DFT results

PBEsol gives Ag diffusion along the Σ9 (221)[1-10] symmetric tilt grain boundary in fcc Cu (remark: the same calculation in r2SCAN missed its lab check; may depend on the cell's width) an energy barrier for migration along [11̄0] of the pair formed by Ag on a Cu site and a Cu vacancy of 0.77 eV.